| Crystal | Space group | System | Functional | Remark | Surface energy γ [J/m²] |
|---|---|---|---|---|---|
| SrHfB2C2(11-20) surface | P-3m1, no. 164 | d_slab = 8.9 Å | r2SCAN | - | 0.94 |
| VPd11(010) surface | Cmmm, no. 65 | d_slab = 17.4 Å | MACE-MPA-0 (machine-learned potential) | - | 1.51 |
| TiCoGe(10-10) surface | P63mc, no. 186 | d_slab = 10.3 Å | PET-OMat-S (machine-learned potential) | - | 2.14 |
| Co2NiCu2(110) surface | I4mm, no. 107 | d_slab = 5.2 Å | vdW-DF-cx | doubtful: it includes the strain energy of another functional's geometry | 2.87 |
| Nb2Sn(001) surface | I4/mmm, no. 139 | d_slab = 18.1 Å | HISS | doubtful: it includes the strain energy of another functional's geometry | 3.56 |
| Ta3Mo8 | C2/m | (110) surface, 8.3 Å film | PBEsol | - | 3.45 |
| BiGaO3(010) surface | Pmc21, no. 26 | d_slab = 17.6 Å | r2SCAN | - | 1.12 |
| Cd5S2SeTe2(010) surface | Cm, no. 8 | d_slab = 4.3 Å | r2SCAN | - | 0.28 |
| Cs4RhO4(100) surface | I4/m, no. 87 | d_slab = 12.9 Å | MACE-MPA-0 (machine-learned potential) | not the ground state | 0.28 |
| MgScPt(001) surface | Pnma, no. 62 | d_slab = 4.1 Å | HISS | doubtful: it includes the strain energy of another functional's geometry | 1.07 |
| yttrium tantalate (YTaO4) | Pmn21, no. 31 | (100) face, d_slab = 10.6 Å | HSE06 | doubtful: the cells may differ in a second way, such as a distortion that only some of them made, so their differences needn't come from the stated change | 0.72 |
| Y3Bi2S(10-10) surface | P-3m1, no. 164 | d_slab = 14.6 Å | SevenNet-0 (machine-learned potential) | - | 0.83 |
| LaIr2PdAl4(10-10) surface | R-3m, no. 166 | d_slab = 6.1 Å | HISS | doubtful: it includes the strain energy of another functional's geometry | 1.72 |
| Rh5Cu | C2/m | (010) surface, 5.6 Å film | r2SCAN | - | 2.45 |
| V2MoO6(001) surface | P42/mnm, no. 136 | d_slab = 12.3 Å | HSEsol | doubtful: it includes the strain energy of another functional's geometry | -0.03 |
| Sr2CuGe2O7(100) surface | P-421m, no. 113 | d_slab = 8.3 Å | PBEsol | - | 1.47 |